Simulation summary

transition-state theory on rev-vdW-DF2//r²SCAN+rVV10 run on amorphous Al2O3 surface with an OH density of 7.2 nm⁻², reaction [CHO2]* + MoO2Cl2 → Cl* + [CHO2]MoO2Cl* at a full inhibitor layer of HCOOH (bound by HCOOH + OH* → CHO2* + H2O; 4.5 per nm²), lateral cell area 1.11 nm², under 10 Pa of gas (remark: not checked against measurements; an unconfirmed saddle; one patch of a glass that a learned potential made; the slab has a lower form; with estimated vibrations) finished: base-10 logarithm of the unimolecular rate constant from the adsorbed state in s⁻¹ at 400 °C = 2.3
r²SCAN+rVV10 run on monoclinic ZrO2 of space group P21/c with a cation-site Si fraction of 6.25%, dopants filling adjacent cation planes in sequence normal to the polar phase's b axis, fully relaxed Zr30Si2O64 supercell (remark: the monoclinic phase is strongly distorted) finished: average effective coordination number of Si = 4.9, average bond length lav of Si = 1.769 Å, average effective coordination number of Zr = 6.4, average bond length lav of Zr = 2.128 Å, average effective coordination number of O = 3.1, average bond length lav of O = 2.083 Å
PBE0-D3(BJ)//ωB97X-D3(BJ) run on dissociation of CF3CO into CF3C and O in the gas phase, parent molecule: trifluoroacetyl radical (remark: not checked against measurements) finished: D_0 = 8.12 eV
PBEsol on HSE06 geometries run on monoclinic ZrO2 (P21/c), interstitial Zr, charge -1, spin 1/2, about C1 symmetry, nucleus: Zr with 7 O at 2.14 to 2.31 Å and 1 Zr at 2.67 Å, with the most spin (remark: hardly checked against measurements for such a metal; the orbital term is left out, and may be large; the isotropic part lacks core polarization) finished: ⁹¹Zr anisotropic hyperfine coupling constant b (A∥ = a + 2b) = -11.8 MHz
r2SCAN run on amorphous gallium zinc oxide with an atomic Ga:Zn ratio of 1:1, Ga atom (neighbours O at 1.81, 1.84, 1.88 and 1.90 Å; nearest metal Zn at 3.03 Å; 4.19 Å from the defect) at an O vacancy (charge +1; the missing O was bonded to 2 Ga and 1 Zn; nearest metals Ga at 1.6 Å, Ga at 1.8 Å, Zn at 2.5 Å, Ga at 3.0 Å and Zn at 3.3 Å) (remark: a learned potential made the glass; this form is never the stable one in HSE06) finished: s-projected atomic spin population (PAW sphere) = 0.004 electrons, atomic p spin population (PAW sphere) = 0.006 electrons, d contribution to the atomic spin moment inside the PAW sphere = 0.002 electrons
a mean-field microkinetic model on rev-vdW-DF2 (worse than guessing on published processes) run on thermal ALD of RhAl on Al/Rh-terminated RhAl(110) from Rh(acac)3, then Al(N(CH3)2)3, then H2, doses: 10 Pa for 2 s then 100 Pa for 10 s then 100 Pa for 10 s, with 5 s purges, acac: acetylacetonate (remark: this model missed its lab check; the model has no sink for the precursor's carbon, so any that stays limits growth; the cycles deposit an excess of the co-reactant's metal, with solid Al2O3 favoured) finished: net growth per cycle (GPC) of Al at 200 °C = 1.6 atoms/nm², net growth per cycle (GPC) of Rh at 200 °C = 0.00 atoms/nm², net growth per cycle (GPC) of Al at 300 °C = 4.8 atoms/nm², net growth per cycle (GPC) of Rh at 300 °C = 0.041 atoms/nm²
RPBE//rev-vdW-DF2 run on NO adlayer on Si-terminated NiSi2(111), slab cell with a surface area of 1.15 nm² (remark: not checked against measurements; the surface itself rearranges; at best metastable in rev-vdW-DF2; lies above a mixture of thinner and denser layers in rev-vdW-DF2) finished: E_ads per adsorbate at 9.5 nm⁻² (average, negative = bound) = -0.94 eV, E_ads per adsorbate at 11.3 nm⁻² (average, negative = bound) = -0.96 eV, E_ads per adsorbate at 12.2 nm⁻² (average, negative = bound) = -0.76 eV
r²SCAN+rVV10 with PBEsol's Born charges and ε∞ run on rhombohedral perovskite AlBiO3 (remark: not checked against measurements; the cell is polar, so this may be a frozen ferroelectric's response) finished: low-frequency dielectric constant (at 0 K) = 53.8
transition-state theory on r²SCAN+rVV10 run on bare W(110) surface, bis(cyclopentadienyl)dimethylhafnium adsorbed on a full inhibitor layer of acetylacetone (enol) (bound by Hacac → C5H7O2* + ½ H2; 2.7 per nm²), less one molecule per cell,, in-plane cell area 1.48 nm² (remark: not checked against measurements; with estimated vibrations) finished: Arrhenius activation energy Ea,des for desorption of the intact molecule, T = 250 °C = 2.04 eV, log10 of the pre-exponential factor for molecular desorption in s⁻¹ at 250 °C = 20.3, log10[k_des,mol (s⁻¹)] at 150 °C = -4.1, log10[k_des,mol (s⁻¹)] at 250 °C = 0.6, log10[k_des,mol (s⁻¹)] at 350 °C = 3.8
ωB97M-V//r²SCAN+rVV10 run on amorphous HfO2 with 6.7 OH per nm², tricarbonyl(trimethylenemethane)ruthenium adsorbed, 1.19 nm² cell (remark: not checked against measurements; one patch of a glass that a learned potential made) finished: energy of molecular adsorption, with negative values meaning bound = -0.93 eV
LDA run on ZrO2 with the monoclinic P21/c structure, Co acceptors on 3.12% of the cation sublattice, O-site vacancies (1.56%) providing charge compensation, fully relaxed Zr31CoO63 supercell, one special quasi-random structure (remark: not checked against measurements) finished: energy relative to the polar orthorhombic Pca2_1 phase = -41.2 meV per formula unit
r²SCAN+rVV10 run on NH2/NH-terminated amorphous Si3N4 (4.3 NH2/nm², 4.3 NH/nm²), RuO4 adsorbed on a full inhibitor layer of butyltrihydroxysilane (bound by Si(nBu)(OH)3 + NH2* → SiC4H11O3* + NH3; 3.4 per nm²), in-plane cell area 1.16 nm² (remark: not checked against measurements; one patch of a glass that a learned potential made; the slab has a lower form) finished: energy of molecular adsorption, with negative values meaning bound = -0.44 eV
scalar-relativistic LDA run on an isolated pair of neutral Rb and Tl atoms, lowest electronic state found, head-on collision, by centre-of-mass energy (remark: not checked against measurements; lacks spin-orbit coupling, which matters here) finished: distance of closest approach at 1 eV = 2.433 Å, distance of closest approach at 3 eV = 2.188 Å, distance of closest approach at 10 eV = 1.864 Å, distance of closest approach at 30 eV = 1.554 Å, distance of closest approach at 100 eV = 1.233 Å
rev-vdW-DF2//r²SCAN+rVV10 run on α-cristobalite SiO2(101) with 4.9 F per nm², ligand transfer F* + SiCl(CH3)3 → Cl* + SiF(CH3)3, which hands Cl to a top Si atom (originally bonded to 3 O and 1 F), 1.63 nm² cell (remark: not checked against measurements) finished: adsorption energy of the reactant in the initial state, negative when bound = -0.37 eV, ΔE_rxn (separated reactants → separated products) = 0.12 eV, energy of the adsorbed products relative to the separated reactants, before desorption = -0.14 eV, ΔE_des of the gaseous product = 0.27 eV
HSE06 (relaxed in HSE06) run on substitutional F at the O site in a-InGaZnO with In:Ga:Zn = 5:1:6, nearest neighbors of the original O atom: Ga (1.90 Å), Zn (1.97 Å), In (2.11 Å), Zn (2.12 Å), EF = EC, vs. ½F2 and ½O2 (remark: a learned potential made the glass; not checked against measurements; one site in one model; includes a lasting rearrangement of the glass) finished: formation energy in charge state -1 = 1.11 eV
HSE06 run on one S adatom on the Se-terminated face of free-standing Janus WSSe monolayer (2H phase) (remark: the same atoms are lower as another defect; not checked against measurements) finished: binding energy of the free neutral atom to the sheet (positive if bound) = 1.31 eV
r2SCAN run on amorphous InGaZnO4 (cooled at 270 K/ps), In atom (bonded to 5 O; 2.80 Å from the defect) at an O vacancy (charge +2; the missing O was bonded to 3 In and 1 Ga; nearest metals In at 2.0 Å, In at 2.2 Å, Ga at 2.8 Å, In at 2.8 Å and In at 3.5 Å) (remark: not checked against measurements; a learned potential made the glass; the structure isn't a minimum in HSE06; includes a lasting rearrangement of the glass; without the cell's charged background, about 0.2 eV higher per unit of positive charge; with the core hole its sign may differ) finished: initial-state chemical shift of the In 1s binding energy from its mean in the defect-free film = 0.66 eV, defect-induced initial-state shift in the In 1s binding energy of the same atom = 0.18 eV
transition-state theory with Eckart tunneling on PW6B95-D3(BJ)//ωB97X-D3(BJ) run on gas-phase reaction Si(CH3)3(NHSi(CH3)3) + SiH3NHSiH3 → Si(CH3)3(N(SiH3)2) + Si(CH3)3(NH2), second reactant: a molecular model of an imide bridge; surface modeled: silicon nitride (remark: not checked against measurements) finished: decadic logarithm of the reaction rate constant in cm³ per molecule per second at 100 °C in the high-pressure limit = -36.1, decadic logarithm of the reaction rate constant in cm³ per molecule per second at 200 °C in the high-pressure limit = -32.1, decadic logarithm of the reaction rate constant in cm³ per molecule per second at 300 °C in the high-pressure limit = -29.5, decadic logarithm of the reaction rate constant in cm³ per molecule per second at 400 °C in the high-pressure limit = -27.6
r2SCAN run on diamond cubic Si, Pt_i, ground-state structure at each charge state q finished: relaxation volume (charge state +1, electron reservoir at the VBM) = 15.0 Å3, defect relaxation volume in charge state +1 at EF = E_CBM = 12.2 Å3, lower bound over defect orientations of the formation energy change per unit tensile biaxial strain in the (001) plane, charge +1, Fermi level at VBM = -130 meV/%, largest (most positive) strain derivative of the formation energy among defect orientations, (001) biaxial tension, charge state +1, Fermi level at the valence band maximum = -84 meV/%, rate of change of the formation energy with uniaxial-stress tensile strain along [110], q = +1, Fermi energy at the valence band edge, lowest value over orientations = -68 meV/%, formation energy change per unit tensile strain under [110] uniaxial stress, highest value over orientations, q = +1, EF at the valence band maximum = -17 meV/%
ωB97X-D3(BJ) run on gaseous GeHMe2Cl⁻, doublet, anion of: chlorodimethylgermane (remark: the ion is at best metastable) finished: ZPE = 2.166 eV
r²SCAN+rVV10//rev-vdW-DF2 run on the reaction H2O* → OH* + H* on Mo(110) precovered with 15.2 O per nm², 1.12 nm² cell (remark: the same calculation in rev-vdW-DF2 missed its lab check on clean surfaces' barriers; the barrier may be too high, as the path starts above the reactants' lowest state; the surface itself rearranges; the layer rearranges into a higher form than its reference, and a lower one may exist) finished: Ea,app (from the gas-phase reactant) = 3.37 eV, change in apparent activation energy relative to the clean surface, both measured from the gas phase = 3.79 eV
ωB97M-V/SMD//B3LYP-D4 run on the second transition state in the aqueous cleavage of the Si-O bond of Si(OH)2F-OSi(OH)3 (a cluster model of SiO2) by OH⁻, 4 further explicit waters, etchant at 1 mol/L, associative path; at this point: Si-O breaks finished: WBI(Si–O_leaving) = 0.23, IAO-derived charge of the silicon center = 1.94 e, leaving-oxygen IAO charge = -1.04 e
HSE06-D3(BJ)//r²SCAN+rVV10 run on β-ZrF4(-111), reaction Zr* + 4 F* + HI(g) → Zr vacancy + ZrF3I(g) + HF(g) at a top Zr atom (originally bonded to 6 F), 1.80 nm² cell (remark: r2SCAN+rVV10 missed its lab check on which materials etch) finished: energy change of the overall reaction per etched atom = 2.65 eV
PBEsol run on LaScO3 perovskite, (001)-oriented film under +3% biaxial strain, space group P21/m (remark: not checked against measurements) finished: strain energy E_strain relative to the zero-stress cell = 102.8 meV per formula unit, average in-plane stress σ_avg (> 0 for tension) = 7.9 GPa